First-principles data

| Formula | Symmetry | System | Method | Remark | Result |
|---|---|---|---|---|---|
| gas-phase dissociative ionization e⁻ + Si(nBu)Cl2 → Si(nBu)Cl⁺ + Cl + 2 e⁻ | - | - | CCSD(T)//ωB97X-D3(BJ) | not checked against measurements | 0 K thermochemical limit for the reaction 11.34 eV |
| Ta(N(CH3)2)(NH) adsorbed on N-terminated ε-TaN(10-11) | - | - | rev-vdW-DF2 | - | Bader charge on the adsorbate (net) -0.45 e; adsorption-induced work function change at a coverage of one adsorbate per 1.12 nm² -0.87 eV; highest harmonic vibrational frequency of the adsorbate 3360 cm⁻¹ |
| amorphous Ta2O5 with 4.7 OH/nm² | - | tetrakis(ethylmethylamido)hafnium adsorbed, surface cell area 1.27 nm² | transition-state theory on ωB97M-V//r2SCAN+rVV10 | not checked against measurements; crowded by its periodic images; one patch of a glass that a learned potential made; the slab has a lower form | Arrhenius desorption activation energy of the intact molecule at 250 °C 2.07 eV; common logarithm of k_des in s⁻¹ for the molecularly adsorbed species leaving intact at 150 °C -2.4; common logarithm of k_des in s⁻¹ for the molecularly adsorbed species leaving intact at 250 °C 2.3; common logarithm of k_des in s⁻¹ for the molecularly adsorbed species leaving intact at 350 °C 5.5; common logarithm of k_des in s⁻¹ for the molecularly adsorbed species leaving intact at 450 °C 7.8 |
| polar orthorhombic (Pca21) ZrO2 with Ti on 9.38% of the cation sites | - | stress-free, one quasi-random Zr29Ti3O64 cell, uniform polarization reversal with the polar and spacer layers swapping roles | PBEsol | not checked against measurements | energy difference between the reversed and initial states at fixed dopant positions 0.2 meV per formula unit; spontaneous polarization Ps (half the switched charge along c) 50.3 μC cm⁻² |
| α-cristobalite SiO2 cut along the (101) plane and hydroxylated to 4.9 Q³ Si–OH groups per nm² | - | etch step (*O)3Zr(OH) + HCl(g) → (*O)3ZrCl + H2O(g) (HCl replacing OH; Zr in place of the reacting Si atom), cell area 1.63 nm² | HSE06-D3(BJ)//r2SCAN+rVV10 with a ωB97M-V cluster correction | r2SCAN+rVV10 missed its lab check on barriers; a higher saddle may lie on the way; the saddle covers only a later part of the step; the saddle may be that of another motion | activation energy barrier with the start of the path taken as zero 0.37 eV; transition-state energy relative to the separated reactants -0.91 eV; overall barrier height (greatest energy of any state above any preceding one, desorption steps included) 0.87 eV |
| amorphous In-Ga-Zn oxide (In:Ga:Zn = 1:3:6) | - | O atom (of those within 4 Å) whose 1s level changes most at an O vacancy holding one H (charge +1) | LAK ΔSCF on r2SCAN geometries | not checked against measurements; a learned potential made the glass; some sites include a lasting rearrangement of the glass | O 1s binding energy shift scatter (1σ, 12 sites) 0.42 eV |
| single O adsorbate per surface cell on the Si-terminated (111) surface of fluorite CoSi2 | - | cut leaving the top layer 0.77 Å over a (Co) layer, lateral cell area 147 Å² | LAK + Boltzmann transport | the same calculation in r2SCAN missed its lab check on pure metals | diffusivity of surface scattering, 1 - p (0 if perfectly specular) 0.582; (ρ − ρ_bulk)·d per surface of a thick film 11.09 μΩ cm nm; cross section for diffuse scattering per defect 41.7 Å²; Δ(ρt)/nd with nd in nm⁻² (clean surface as reference) 7.95 μΩ cm nm |
| CH3NHCH2 on Ir(111) | - | - | rev-vdW-DF2 | - | nearest surface Ir distance from adsorbate C 2.10 Å; nearest surface Ir distance from adsorbate N 2.15 Å; intra-adsorbate C–H bond length 1.10 Å; maximum C–N bond distance in the adsorbate 1.50 Å; intra-adsorbate N–H bond length 1.03 Å |
| C7H5N2⁻ binding to [In(H2O)6]³⁺ in water (giving [In(C7H6N2)(OH)(H2O)4]²⁺ + H2O) | - | ligand, in any protonation state: benzimidazole | PBE0-D3(BJ)/SMD//B3LYP-D4 with 12 explicit outer waters | the same calculation in ωB97M-V/SMD missed its lab check; the method's mean absolute error on like measurements is 2.2 log units | log stability constant (log₁₀ K) at 25 °C 13.9 |
| isolated neutral N–Sc atom pair | - | lowest-lying state found, measured from the free-atom dissociation limit | scalar-relativistic MP2 | not checked against measurements; less sure, as one determinant describes the pair poorly | V(r = 0.9 Å) 35.73 eV |
| underdense amorphous InGaZnO4 of density 5.53 g/cm³ | - | O atom (neighbours In at 2.05 Å (which has 5 O), In at 2.05 Å (4 O), In at 2.19 Å (6 O); 3.08 Å from the defect) at an O vacancy holding one H (charge 0; as H on metal; the missing O was bonded to 2 In and 1 Zn; nearest metals In at 1.9 Å, In at 2.3 Å, Zn at 2.4 Å, In at 3.2 Å and Zn at 3.3 Å) | r2SCAN | not checked against measurements; a learned potential made the glass; this form is never the stable one in HSE06 | contact hyperfine parameter for O-17 -34.9 MHz; smallest-magnitude principal value of the ¹⁷O hyperfine tensor -18.5 MHz; principal ¹⁷O HFCC (middle in magnitude) -19.6 MHz; principal value of A(¹⁷O) with the largest magnitude -66.6 MHz |
| clean (111) surface of copper | - | reaction RuO4 → RuO3* + O* at a full inhibitor layer of pyrrole (bound by pyrrole → C4H4N* + ½ H2; 4.0 per nm²), less one molecule per cell,, surface cell area 1.48 nm² | r2SCAN+rVV10 | not checked against measurements | transition-state energy relative to the separated reactants -2.53 eV; energy barrier with respect to the adsorbed state 1.02 eV; shift of the transition-state energy by the inhibitor, inhibited less uninhibited surface, each at its best site 0.28 eV |
| FSG (SiOF) with 7 at.% F (modeled as Si36F8O68) | - | one H2O molecule, bottleneck site of one supercell, within a ring formed by 10 Si and 10 O atoms, centred 2.37 Å from the closest atom of the undistorted network, shortest contact H···F = 1.80 Å | transition-state theory on r2SCAN+rVV10 | not checked against measurements; the glass is a bond-switching model; uncertain by an order of magnitude or more; a real film may be far more permeable | log10 of that cell's dilute-gas permeability in mol/(m s Pa) at 200 °C -13.0; log10 of that cell's dilute-gas permeability in mol/(m s Pa) at 400 °C -13.3; log10 of that cell's dilute-gas permeability in mol/(m s Pa) at 900 °C -13.4 |
| clean (100) surface of silicon with p(2×2) ordering of buckled dimers | - | surface Si atom (bonded to 3 Si, and to S of the adsorbate; 0.4 Å below the adsorbate-free surface's top heavy atom; one of 2 alike) beside intact adsorbed SF4, adsorbed at an areal density of 0.85/nm² | HSE06 ΔSCF on r2SCAN+rVV10 geometries | its lab check passed, but had no case like this; at best metastable, as a reacted form is lower | Si 2p3/2 core-electron binding energy (CEBE) from the adsorbate-free substrate's vacuum level on a scale anchored to one measured line 104.33 eV; ΔEB(Si 2p3/2) relative to the substrate line 0.04 eV |
| clean Si(001)-2x1 | - | reaction PH3(g) → PH2* + H* (dissociative adsorption; PH2 goes to the Si atom and H to the Sn atom) at the two atoms of one dimer (bare Si and bare Sn), 2.36 nm² supercell | RPBE//r2SCAN+rVV10 | r2SCAN+rVV10 missed its lab check on barriers | activation energy with respect to the adsorbed reactant 1.11 eV; transition-state energy relative to the separated reactants 0.31 eV; activation energy for the back reaction 1.19 eV |
| the gas-phase dissociation WF2Cl3⁺ → WFCl3⁺ + F | - | - | ωB97M-V//ωB97X-D3(BJ) | not checked against measurements | 0 K dissociation energy 4.02 eV |
| Te-doped 3C-SiC (F-43m) with 6.25% of the Si sites substituted (3.0×10²¹ cm⁻³) | - | neutral dopants in a periodic supercell, undoped r2SCAN lattice parameters, without SOC | LAK on r2SCAN geometries | not checked against measurements | n/ND 2 |
| the reaction H2O* → OH* + H* on Si-terminated C49-TiSi2(021) (axes a < c < b) | - | - | rev-vdW-DF2 | the surface itself rearranges | breaking O-H bond distance at the TS 1.28 Å; abs(ν_imag) at the TS, rigid slab 1176 cm⁻¹; net Bader charge on the adsorbate in the activated complex -0.44 e; zero-point energy correction to the forward activation energy -0.15 eV |
| gas-phase ion-pair formation e⁻ + c-C4H8 → C4H7⁺ (SMILES [CH]1CCC1) + H⁻ + e⁻ | - | parent molecule: cyclobutane | ωB97M-V//ωB97X-D3(BJ) | not checked against measurements | 0 K thermochemical limit for the reaction 10.28 eV |
| Ge (germanium) | - | substitutional copper, charge state -3 | r2SCAN | sensitive to a small gap between the defect's levels | Cu self-force constant (same in all directions) 9.7 eV/Å² |
| 2H-tungsten(IV) selenide | P63/mmc, hexagonal | chlorine at the selenium position neighboring phosphorus at the selenium position, 2H phase, at the experimental lattice parameters, q = 0 | r2SCAN | such values missed their lab check, which had only other elements | W 4f binding-energy shift from the defect-free crystal in the initial-state approximation (average of 3 atoms 1.9 Å from the defect center) 0.06 eV; average initial-state Se 3d core-level shift (CLS, binding-energy scale) from pristine bulk for 5 atoms in the shell 3.7 Å from the defect center, lower in value of the shell's 2 environments -0.01 eV; mean Se 3d BE shift vs. defect-free bulk in the initial-state approximation (6 atoms 3.7 Å from the defect centre, higher-valued of 2 groups at this distance) 0.05 eV |
| surface reaction BCl(ads) → B(ads) + Cl(ads) on Mo(110) | - | - | harmonic transition-state theory on r2SCAN+rVV10//rev-vdW-DF2 | the same calculation in rev-vdW-DF2 missed its lab check on barriers | lg(k_fwd/s⁻¹) at 200 °C 8.7; lg(k_fwd/s⁻¹) at 300 °C 9.2; lg(k_fwd/s⁻¹) at 400 °C 9.7; common logarithm of the rate constant of the back reaction in s⁻¹ per site, at 300 °C and unit coverages 2.6 |
| bond-breaking step CH3CHCH2* → CH2CHCH2* + hydrogen adatom on rhodium (111) with a preadsorbed CO density of 9.9 nm⁻² | - | supercell area of 1.01 nm² | harmonic transition-state theory on optB88-vdW//rev-vdW-DF2 | the same calculation in rev-vdW-DF2 missed its lab check on clean surfaces' barriers; any barrier to entering the layer is left out | log10 of the unblocked reaction probability per gas-surface encounter at 300 °C (no blocking by the layer) -6.2 |
| gas-phase dissociative electron attachment e⁻ + SiF2(NHtBu) → SiF2 + NHtBu⁻ | - | - | ωB97M-V//ωB97X-D3(BJ) | not checked against measurements | 0 K thermochemical limit for the reaction 1.42 eV |